First-principles data

[ωB97M-V/SMD//B3LYP-D4 with no outer waters] reaction of [Hf(OH)6]²⁻ with C6H6O3 in water to give [Hf(C6H5O3)(OH)5]²⁻ and H2O, ligand, in any protonation state: maltolate (remark: not checked against measurements, and ωB97M-V/SMD's mean absolute error on binding constants is 9.3 log units): base-10 logarithm of the equilibrium constant at 25 °C = 4.0, standard reaction free energy ΔG° at 25 °C = -22.9 kJ mol⁻¹
[HISS] Sn on Si's site near the interface of SiO2 on Si0.75Ge0.25(001) strained to Si, 1.1 Å into the amorphous SiO2 from interface 1, at a site bonded to 4 O, Fermi level at the VBM of Si0.75Ge0.25, against grey Sn and Si (remark: one site in one model; a hybrid's energy for a metal is a doubtful reference; not checked against measurements): ΔHf (q = 0) = 4.52 eV, ΔHf (q = -1) = 6.67 eV, ΔHf (q = -2) = 7.67 eV
[r2SCAN with half a core hole] In-Ga-Zn oxide (amorphous, 1:3:6 metal atomic ratio), O atom (neighbours Ga at 1.92 Å (which has 4 O), Ga at 2.00 Å (4 O), Zn at 2.06 Å (4 O), Zn at 2.26 Å (4 O); 2.39 Å from the defect) at an O vacancy (charge +2; the missing O was bonded to 1 Ga and 3 Zn; nearest metals Ga at 2.0 Å, Zn at 2.1 Å, Zn at 2.7 Å, Zn at 2.8 Å and Ga at 3.4 Å), spectrum broadened by 1 eV, photon energies calibrated using the experimental ZnO peak (remark: not checked against measurements; a learned potential made the glass): σ_peak (O K-edge absorption, 1st of 3 peaks) = 1.50 Mb, X-ray absorption cross-section σ at the 2nd of 3 O K-edge peaks = 0.43 Mb, O K-edge XAS peak height (absolute cross section, 3rd of 3 peaks) = 0.44 Mb
[rev-vdW-DF2] PtS2/Ga2S3 heterobilayer with polar α-In2Se3-type Ga2S3, commensurate 1×1/1×1 heterobilayer, strain applied to the polar layer, whose dipole points at PtS2 on its 4-fold coordinated face (remark: not checked against measurements; this method probably binds layers somewhat too strongly): layer-layer binding energy = 17.90 meV/Å^2
[r2SCAN+rVV10] PbGeSSe monolayer of the SnS structure type whose top side carries Ge and Se and whose bottom side carries Pb and S, single-domain polarization reversal in a frozen cell, reaction coordinate s = path length in all-atom coordinates (remark: not checked against measurements): E(s = 0.7 Å) − E_initial = 46.2 meV per 4-atom cell, E(s = 0.83 Å) − E_initial = 12.6 meV per 4-atom cell, E(s = 0.94 Å) − E_initial = -0.1 meV per 4-atom cell
[PBEsol] ZrO2 in the tetragonal P42/nmc phase with 6.25% germanium and 6.25% cerium substitution on the cation sublattice, σ = 0, single SQS configuration, Zr28Ge2Ce2O64 (remark: not checked against measurements): pseudocubic short-axis length = 5.091 Å, bpc (apc ≤ bpc ≤ cpc) = 5.120 Å, longest cell edge in the pseudocubic setting = 5.121 Å
[ωB97M-V/SMD//B3LYP-D4] second intermediate in the aqueous oxidation of the Ge-Si bond of GeH(SiH3)(OH)-SiH3 (a cluster model of SiGe) by H2O2 with F⁻, 3 further explicit waters, etchant at 1 mol/L, its parts already together, multistep oxidation; at this point: with the bond whole: WBI(Ge–Si_leaving) = 0.89, IAO charge on the central Ge atom = 0.36 e, IAO partial charge of the leaving silicon atom = 0.64 e
[r2SCAN+rVV10] PH3 adsorbed on a bare InAs(110) slab, 0.64 intact molecules per nm²: shortest interfacial P-In bond, adsorbate P to substrate In = 2.76 Å, largest Δd(P-H) on adsorption = -0.010 Å
[HSE06] Ge-I, Co on a lattice site, at the measured lattice, charge -2, spin 3/2, about Td symmetry, nucleus: Ge with 1 Co at 2.35 Å and 3 Ge at 2.45 Å, 2.35 Å from the atom with the most spin, mean of 4 alike (remark: the isotropic part lacks core polarization): ⁷³Ge principal hyperfine coupling constant of smallest magnitude = -8.58 MHz, intermediate-magnitude principal value of the ⁷³Ge hyperfine tensor = -8.98 MHz, principal ⁷³Ge HFCC of greatest magnitude = -8.98 MHz
[HSE06 ΔSCF on r2SCAN geometries] amorphous In2O3, In atom (with a share of the trapped electrons; neighbours O at 2.21, 2.22, 2.24, 2.29 and 2.49 Å; nearest metal In at 2.99 Å; 1.98 Å from the defect) at an O vacancy with one H 2.5 Å away (charge -1; as H on metal; the missing O was bonded to 3 In; the metals nearest to the vacant site are In at 1.7 Å, In at 2.0 Å, In at 2.5 Å, In at 3.3 Å and In at 4.0 Å) (remark: not checked against measurements; a learned potential made the glass; it may ionize in a larger cell; metals trap two of the electrons, and in HSE06 such forms are almost never as stable as charge +1; without the cell's charged background, about 0.2 eV higher per unit of positive charge): In 3d XPS binding energy shift vs. the mean over In atoms in the defect-free film = -0.16 eV
[HISS] ZnTe (F-43m, No. 216), Te vacancy, spin magnetic moments of 1 and 0 μB in charge states +1 and 0, respectively (remark: one charge is never the lowest (negative U); such values missed their lab check): reorganisation energy λ for q = 0, starting at the q = +1 equilibrium geometry = 1.32 eV
[PBEsol] Al-site Ru at the commensurate Al3Sc(111)/TiN(111) heterointerface, N-terminated on the TiN side, one solute atom per 0.87 nm², with TiN strained -3.4% and -3.4% to fit a 1:4 surface-cell match at 0° rotation (remark: the same calculation in r2SCAN missed its lab check; an idealized interface, with no sites tried inside the TiN; the conductor would break within itself first): solute-induced change in the work of separation per solute atom in the Rice-Wang model, solute on the Al3Sc side after fracture (negative = embrittling) = 0.55 eV
[B2GP-PLYP-D3(BJ)//ωB97X-D3(BJ)] gas-phase dissociative ionization e⁻ + NbF5(PMe3) → NbF4(PMe3)⁺ + F + 2 e⁻ (remark: not checked against measurements): thermodynamic threshold energy at 0 K = 11.98 eV
[r²SCAN] W5Si3 (I4/mcm, No. 140), W5Si3-type, (110)[001] shear, other stress components relaxed: relative volume change at 21% shear strain = 2.4 %, relative volume change at 24.5% shear strain = 3.1 %, relative volume change at 25.5% shear strain = 3.4 %, relative volume change at 26.2% shear strain = 3.5 %, relative volume change at 27.1% shear strain = 3.8 %, relative volume change at 28% shear strain = 4.9 %
[transition-state theory on r2SCAN+rVV10 with RPBE's prefactor] Cu/Ni(111) (single adatom, B step, triangular microfacet) (remark: this method missed its lab check on barriers; the prefactor is assumed, and may be tenfold off): exchange rate per path for step descent at 25 °C = 130000 s⁻¹, exchange rate per path for step descent at 100 °C = 3.4e+06 s⁻¹, exchange rate per path for step descent at 250 °C = 1.5e+08 s⁻¹, exchange rate per path for step descent at 400 °C = 1.2e+09 s⁻¹
[transition-state theory on RPBE with r2SCAN+rVV10's prefactor] a single Au adatom at an A step (with a square microfacet) of Ag(111) (remark: the same calculation in r2SCAN+rVV10 missed its lab check on barriers): hopping rate per path for step descent at 25 °C = 1.4e+07 s⁻¹, hopping rate per path for step descent at 100 °C = 1.4e+08 s⁻¹, hopping rate per path for step descent at 250 °C = 1.8e+09 s⁻¹, hopping rate per path for step descent at 400 °C = 7.8e+09 s⁻¹